DFT results

## ScAu3 (P63/mmc)
PET-OMat-S (machine-learned potential) results
volume per atom: 18.5 A^3/atom